Simulation summary

crystal, case, theory, "nearest-neighbour C–La distance, charge state -1 [angstrom]", off-centre displacement of the C atom at charge -1 [angstrom], "nearest-neighbour C–La distance, charge state -2 [angstrom]", off-centre displacement of the C atom at charge -2 [angstrom]
A-type La2O3, "C replacing O (CO), 1a site, nearest neighbours 6 La + 6 O, d_avg = 2.94 Å", r2SCAN, 2.72, 0.00, 2.67, 0.00